{"formula": "MoMgN2", "sg": "P6_3/mmc", "case": "Mo-site Ga, with 12.5% gallium", "xc": "r2SCAN", "computed widest band gap in the vicinity of the Fermi level [eV]": 0.303, "computed HOMO-LUMO gap [eV]": 0.000}
{"formula": "Cu3PSe4", "sg": "Pmn21", "case": "Hg substituting for Cu (site 1 of 2), 8.33% Hg", "xc": "r2SCAN", "lattice constant a [Å]": 7.851, "cell parameter along the b axis [Å]": 6.686, "lattice parameter c [Å]": 6.413, "average bond length at the dopant site (4 nearest neighbors) [Å]": 2.680, "relative change in volume per atom [%]": 3.127}
{"formula": "TaZr3Ca4N8", "sg": "R-3m", "xc": "r2SCAN", "electronic density of states near the Fermi level (within about 0.4 eV) [states/eV per atom]": 0.131}
{"formula": "Ti5Ge3", "sg": "P6_3/mcm", "case": "Ge-site Ir, 1/12 substitution", "xc": "PBEsol", "substitution energy E_sub [eV]": 0.8}
{"formula": "(100)-oriented Ag8Sb surface", "sg": "I4/mmm", "case": "13.0 Å thick", "xc": "LDA", "vacuum work function [eV]": 4.4}
{"formula": "YTeO", "sg": "Cmce", "xc": "SCAN+rVV10", "electronic density of states near the Fermi level (within about 0.4 eV) [states/eV per atom]": 0.193}
{"formula": "CsKO8Cl2", "sg": "R-3m", "xc": "SevenNet-l3i5 (machine-learned potential)", "mean atomic volume [A^3/atom]": 19}
{"formula": "MgAu2Pd3", "sg": "Cmmm", "xc": "r2SCAN", "density [g cm⁻³]": 12.76, "mean nearest-neighbor separation [Å]": 2.745, "lattice constant a [Å]": 4.137, "cell parameter along the b axis [Å]": 12.39, "lattice parameter c [Å]": 7.486, "average nearest-neighbor distance around Mg (CN = 12) [Å]": 2.809}
{"formula": "Ga2PdIrLa", "sg": "P4/nmm", "xc": "PBEsol", "lattice constant a [Å]": 4.263, "lattice parameter c [Å]": 10.36}
{"formula": "(010)-oriented Ga4Ni2Ca3 surface", "sg": "C2/m", "case": "8.6 Å thick", "xc": "r2SCAN", "electronic density of states near the Fermi level (within about 0.2 eV) [states/eV per atom]": 0.489}
{"formula": "(110)-oriented MoW8 surface", "sg": "I4/mmm", "case": "13.4 Å thick", "xc": "PBEsol", "electronic density of states near the Fermi level (within about 0.2 eV) [states/eV per atom]": 0.661}
{"formula": "Sn2ZrSe6", "sg": "P-31m", "case": "two-dimensional crystal, 1 monolayer", "xc": "SOGGA", "remark": "doubtful: it includes the strain energy of another functional's geometry", "ΔEf [eV/atom]": -0.6}